Computed values

amorphous HfO2 with 6.7 OH per nm², methoxo(methyl)bis(methylcyclopentadienyl)hafnium adsorbed on a full inhibitor layer of ethanol (bound by EtOH + OH* → C2H5O* + H2O; 5.9 per nm²), less one molecule per cell,, 1.19 nm² cell; ωB97M-V//r2SCAN+rVV10 (remark: not checked against measurements; one patch of a glass that a learned potential made); energy of molecular adsorption, with negative values meaning bound -1.11 eV